DFT results

r2SCAN predicts that BaHfP2O8 [P-3m1] (+0.75% biaxial strain in the (0001) plane) has an εs of 13.8.

PET-OMat-S (machine-learned potential) predicts that W₄Nb₃ [I4/mmm] has a lowest zone-center optical phonon frequency (negative if imaginary) of 63.58 cm^-1.

r2SCAN predicts that orthorhombic Cu₃AsS₄ has a lowest zone-center optical phonon frequency (negative if imaginary) of 62.73 cm^-1.

AK13 gives MgZn₃Te₃Se [Amm2] a direction-averaged hole mass mh (harmonic mean) of 0.433 m0.